r²SCAN predicts that an O atom (bonded to 2 In, 1 Ga and 1 Zn; 1.92 Å from the defect) at interstitial H (charge +1; as a hydroxyl; nearest metals Zn at 2.3 Å, Zn at 2.4 Å, In at 2.6 Å, Zn at 2.7 Å and Ga at 2.9 Å) in low-density a-InGaZnO₄ (ρ = 4.75 g/cm³) (remark: not checked against measurements; a learned potential made the glass; without the cell's charged background, about 0.2 eV higher per unit of positive charge; with the core hole its sign may differ) has an initial-state O 1s binding-energy shift (relative to its element's mean in the defect-free film) of 0.10 eV and an initial-state O 1s binding-energy shift (relative to the same atom without the defect) of 0.21 eV.